Simulation summary

## SnSe in R-3m, on the lattice of GeSe
LDA results
density of states within about 0.2 eV of the Fermi level: 0.292 states/eV per atom
mean Fermi velocity: 6.843 10⁵ m/s

## ordered Ba0.5Ca0.5 in Pm-3m
PBEsol results
density of states within about 0.2 eV of the Fermi level: 1.693 states/eV per atom
mean Fermi velocity: 2.475 10⁵ m/s
shear modulus (Hill average): 5.79 GPa
Young's modulus (Hill average): 15.00 GPa
elastic constant C11: 14.40 GPa
elastic constant C12: 11.17 GPa

## V4NiZn in P4/mmm
PBEsol results
density of states within about 0.2 eV of the Fermi level: 0.973 states/eV per atom

## Fe6InSi in P4/mmm
PBEsol+SOC results
density of states within about 0.2 eV of the Fermi level: 0.778 states/eV per atom
largest spin moment on one atom: 2.586 μB
largest orbital moment on one atom, in size: 0.061 μB

## W4AuSnC2 in P-6m2
HSE06 results
density of states within about 0.2 eV of the Fermi level: 0.579 states/eV per atom

## Ti2SSe2Te in P3m1
r2SCAN results
density of states within about 0.2 eV of the Fermi level: 0.321 states/eV per atom

## TaW2Mo in Pm
MS-B86bl results
density of states within about 0.2 eV of the Fermi level: 0.373 states/eV per atom
mean Fermi velocity: 7.688 10⁵ m/s

## VTiCN in R3m, external pressure of 5 GPa
HISS results
density of states within about 0.2 eV of the Fermi level: 0.276 states/eV per atom
mean Fermi velocity: 6.147 10⁵ m/s

## SnGe2 in Pnnm
LDA results
density of states within about 0.2 eV of the Fermi level: 0.461 states/eV per atom

## BaCaLa2Ir in P4/mmm
LAK results
density of states within about 0.2 eV of the Fermi level: 0.686 states/eV per atom

## SrPtGe3 in I4mm, at 5 GPa
BEEF-vdW results
density of states within about 0.2 eV of the Fermi level: 0.331 states/eV per atom

## Nb4VC2N3 in P-6m2
LDA results
density of states within about 0.2 eV of the Fermi level: 0.504 states/eV per atom

## TaV2SiC4 in P3m1, external pressure of 4.5 GPa
PBEsol results
density of states within about 0.2 eV of the Fermi level: 0.482 states/eV per atom

## Pt3Ag in Cmmm
r2SCAN results
density of states within about 0.2 eV of the Fermi level: 0.809 states/eV per atom
mean Fermi velocity: 5.177 10⁵ m/s

## platinum in Cmcm
PBEsol results
density of states within about 0.2 eV of the Fermi level: 1.780 states/eV per atom
mean Fermi velocity: 3.934 10⁵ m/s
energy relative to the fcc structure: 62.84 meV/atom

## CuAg3 in P-6m2
MS-PBEl results
density of states within about 0.2 eV of the Fermi level: 0.294 states/eV per atom

## AgSb in P21/m
r2SCAN results
density of states within about 0.2 eV of the Fermi level: 0.381 states/eV per atom
mean Fermi velocity: 9.899 10⁵ m/s
Drude plasma energy (mean over directions): 7.504 eV
resistivity times mean free path, ρλ (mean over directions): 10.08 10⁻¹⁶ Ω m²

## MgNb2Ni3 in P4/mmm, (001) plane strained biaxially by +0.8%
LDA results
density of states within about 0.2 eV of the Fermi level: 0.750 states/eV per atom

## La2Ag3Ga in Cm
HSE06 results
density of states within about 0.2 eV of the Fermi level: 0.575 states/eV per atom

## Ta2Co3Cu in R-3m, [0001]–[1-100] shear strain: +6.75%
SG4 results
density of states within about 0.2 eV of the Fermi level: 1.058 states/eV per atom
energy relative to the unstrained cell: 18.75 meV/atom
shear stress: 7.313 GPa

## V3Cu in Cmmm, at 5 GPa
PBEsol results
density of states within about 0.2 eV of the Fermi level: 0.877 states/eV per atom
mean Fermi velocity: 3.367 10⁵ m/s

## MnAl in Pm-3m, -1% biaxial strain in the (111) plane
SCAN+rVV10 results
density of states within about 0.2 eV of the Fermi level: 0.526 states/eV per atom
mean Fermi velocity: 5.290 10⁵ m/s
spin polarisation near the Fermi level: -40.40 %
largest spin moment on one atom: 3.272 μB
mean in-plane stress, positive in tension: -2.209 GPa
measured: unstrained MnAl (τ, P4/mmm): ordered moment = 1.94 μB (for Mn)

## MoSbBi in I4/mmm, +1.5% biaxial strain in the (001) plane
HSE06+D3(BJ) results
remark: doubtful
density of states within about 0.2 eV of the Fermi level: 0.460 states/eV per atom

## Sn2TaSe4Te2 in C2/m, (001) plane strained biaxially by +0.5%
MS-B86bl results
density of states within about 0.2 eV of the Fermi level: 0.473 states/eV per atom

## TaVB4 in Immm
BEEF-vdW results
density of states within about 0.2 eV of the Fermi level: 0.406 states/eV per atom

## BaPdAlSi2 in I4mm
PBEsol results
density of states within about 0.2 eV of the Fermi level: 0.331 states/eV per atom
shear modulus (Hill average): 46.84 GPa
Young's modulus (Hill average): 118.1 GPa
elastic constant C11: 148.8 GPa
elastic constant C12: 38.16 GPa
elastic constant C13: 56.45 GPa

## Sn4N in Cmmm
SCAN+rVV10 results
density of states within about 0.2 eV of the Fermi level: 0.445 states/eV per atom

## β-tungsten monoboride
r²SCAN-L results
density of states within about 0.2 eV of the Fermi level: 0.397 states/eV per atom
mean Fermi velocity: 6.615 10⁵ m/s

## indium(I) sulfide in Cmcm, (001) plane strained biaxially by -4.5%, remaining dimensions unchanged
r2SCAN results
density of states within about 0.2 eV of the Fermi level: 0.203 states/eV per atom
energy relative to the unstrained cell: 48.78 meV/atom
mean in-plane stress, positive in tension: -8.016 GPa

## CrNi5 in Cmmm
PBEsol+SOC results
density of states within about 0.2 eV of the Fermi level: 1.589 states/eV per atom
largest spin moment on one atom: 1.644 μB
largest orbital moment on one atom, in size: 0.015 μB

## WCr2 in Fd-3m
r2SCAN results
density of states within about 0.2 eV of the Fermi level: 1.358 states/eV per atom

## Sr2Ir2GaSi in P4mm, at the lattice parameters of Sr2Ir2GaGe
HSE06 results
density of states within about 0.2 eV of the Fermi level: 0.393 states/eV per atom